[r2SCAN meta-GGA] Sc2MgZr4 (Cmmm): plasma frequency = 2.78 eV, rms Fermi velocity = 2.45 ×10⁵ m/s, resistivity times mean free path = 17.3 ×10⁻¹⁶ Ω m², lowest plasma frequency = 1.95 eV, highest plasma frequency = 3.14 eV, resistivity times mean free path along best axis = 13.6 ×10⁻¹⁶ Ω m²